| crystal | functional | remark | binding energy of the free neutral atom to the sheet (positive if bound) [eV] |
|---|---|---|---|
| Mn atom at an interstitial site inside a suspended 2H-MoTe2 monolayer | HSE06 | not checked against measurements | 1.07 |
| substrate-free 1L 1T-PtSe2 containing an intralayer Cu interstitial | rev-vdW-DF2 | the same atoms are lower as another defect; not checked against measurements | 1.52 |
| 1T-PtS2 (monolayer, free-standing), defect: Pd adatom | rev-vdW-DF2 | not checked against measurements | 2.45 |
| interstitial Ru inside the layer in free-standing monolayer 2H-MoS2 | HSE06 | the same atoms are lower as another defect; not checked against measurements | 0.57 |